Crystal	Case	Theory	Remark	Result
OH-terminated amorphous HfO2 (6.7 OH nm⁻²)	tetrakis(dimethylamido)hafnium adsorbed on a full inhibitor layer of hexamethyldisilazane (bound by SiMe3(NHSiMe3) + H* → SiC3H9* + SiC3H11N; 2.5 per nm²), in-plane cell area 1.19 nm², pressure of the gas 10 Pa	transition-state theory on ωB97M-V//r2SCAN+rVV10	not checked against measurements; one patch of a glass that a learned potential made; with estimated vibrations	base-10 logarithm of the equilibrium fractional coverage of the intact adsorbate at 250 °C, without reactions -7.3
bare W(110) slab	tetrakis(dimethylamido)hafnium adsorbed on a full inhibitor layer of chlorotrimethylsilane (bound by SiMe3Cl → SiC3H9* + Cl*; 2.0 per nm²), in-plane cell area 1.48 nm², pressure of the gas 10 Pa	transition-state theory on r2SCAN+rVV10	not checked against measurements; the inhibitors move aside, over an unknown barrier; with estimated vibrations	base-10 logarithm of the equilibrium fractional coverage of the intact adsorbate at 250 °C, without reactions -7.0
methylated amorphous SiO2 with 2.8 Si-CH3/nm² and 1.4 OH/nm² (model of SiOCH)	bis(ethylcyclopentadienyl)ruthenium adsorbed on a full inhibitor layer of butylphosphonic acid (bound by BuPO3H2 + OH* → PC4H10O3* + H2O; 0.7 per nm²), in-plane cell area 1.45 nm², pressure of the gas 10 Pa	transition-state theory on optB88-vdW//r2SCAN+rVV10	not checked against measurements; one patch of a glass that a learned potential made; the slab may have a lower form; with estimated vibrations	base-10 logarithm of the equilibrium fractional coverage of the intact adsorbate at 250 °C, without reactions -4.0
OH-terminated amorphous Al2O3 (7.2 OH nm⁻²)	Mo(CO)6 adsorbed on a full inhibitor layer of isopropanol (bound by iPrOH + OH* → C3H7O* + H2O; 3.6 per nm²), in-plane cell area 1.11 nm², pressure of the gas 10 Pa	transition-state theory on ωB97M-V//r2SCAN+rVV10	not checked against measurements; one patch of a glass that a learned potential made; the slab has a lower form; with estimated vibrations	base-10 logarithm of the equilibrium fractional coverage of the intact adsorbate at 250 °C, without reactions -7.7
bare Ru(0001) slab	TaCl5 adsorbed on a full inhibitor layer of aniline (bound by aniline → C6H6N* + ½ H2; 1.9 per nm²), in-plane cell area 1.57 nm², pressure of the gas 10 Pa	transition-state theory on r2SCAN+rVV10	not checked against measurements; the inhibitors move aside, over an unknown barrier; with estimated vibrations	base-10 logarithm of the equilibrium fractional coverage of the intact adsorbate at 400 °C, without reactions 0.0
clean C54-TiSi2(001)	tetrakis(dimethylamido)hafnium adsorbed on a full inhibitor layer of butylphosphonic acid (bound by BuPO3H2 → PC4H10O3* + H*; 3.8 per nm²), less one molecule per cell,, in-plane cell area 1.57 nm², pressure of the gas 10 Pa	transition-state theory on rev-vdW-DF2//r2SCAN+rVV10	not checked against measurements; the slab has a lower form; with estimated vibrations	base-10 logarithm of the equilibrium fractional coverage of the intact adsorbate at 250 °C, without reactions -9.3
bare Mo(110) slab	pyridine adsorbed, in-plane cell area 1.12 nm², pressure of the gas 10 Pa	transition-state theory on optB88-vdW//r2SCAN+rVV10	not checked against measurements	base-10 logarithm of the equilibrium fractional coverage of the intact adsorbate at 250 °C, without reactions 0.0
bare Cu(111) slab	N,N-dimethylaniline adsorbed, in-plane cell area 0.88 nm², pressure of the gas 10 Pa	transition-state theory on r2SCAN+rVV10	-	base-10 logarithm of the equilibrium fractional coverage of the intact adsorbate at 250 °C, without reactions -1.1
bare TiN(100) surface	RuO4 adsorbed on a full inhibitor layer of butanethiol (bound by BuSH → C4H9S* + ½ H2; 5.6 per nm²), in-plane cell area 1.78 nm², pressure of the gas 10 Pa	transition-state theory on optB88-vdW//r2SCAN+rVV10	not checked against measurements; the reference layer relaxed to a lower form; with estimated vibrations	base-10 logarithm of the equilibrium fractional coverage of the intact adsorbate at 250 °C, without reactions -6.3
a-Si3N4 with 4.3 NH2/nm² and 4.3 NH/nm²	MoO2Cl2 adsorbed on a full inhibitor layer of 1,2,4-triazole (bound by triazole + NH2* → C2H2N3* + NH3; 3.4 per nm²), less one molecule per cell,, in-plane cell area 1.16 nm², pressure of the gas 10 Pa	transition-state theory on r2SCAN+rVV10	not checked against measurements; one patch of a glass that a learned potential made; the slab has a lower form; with estimated vibrations	base-10 logarithm of the equilibrium fractional coverage of the intact adsorbate at 400 °C, without reactions -3.0
amorphous WO3 with 4.1 OH per nm² (a model of tungsten's native oxide)	HfI4 adsorbed, 1.46 nm² cell, gas at 10 Pa	transition-state theory on optB88-vdW//r2SCAN+rVV10	not checked against measurements; one patch of a glass that a learned potential made	base-10 logarithm of the equilibrium fractional coverage of the intact adsorbate at 250 °C, without reactions -1.9
OH-terminated amorphous TiO2 (4.1 OH nm⁻²)	MoCl5 adsorbed on a full inhibitor layer of bis(dimethylamino)dimethylsilane (bound by SiMe2(NMe2)2 + H* → SiC4H12N* + C2H7N; 2.0 per nm²), in-plane cell area 1.46 nm², pressure of the gas 10 Pa	transition-state theory on HSE06-D3(BJ)//r2SCAN+rVV10	not checked against measurements; its electronic state is in doubt; one patch of a glass that a learned potential made; the adsorbed precursor is ionized, so this holds only at about one per cell; with estimated vibrations	base-10 logarithm of the equilibrium fractional coverage of the intact adsorbate at 400 °C, without reactions -7.0
Cu2O(100) with 5.6 bridging OH/nm² (model of native copper oxide)	dichlorobis(cyclopentadienyl)hafnium adsorbed, in-plane cell area 1.43 nm², pressure of the gas 10 Pa	transition-state theory on r2SCAN+rVV10	not checked against measurements	base-10 logarithm of the equilibrium fractional coverage of the intact adsorbate at 250 °C, without reactions -3.1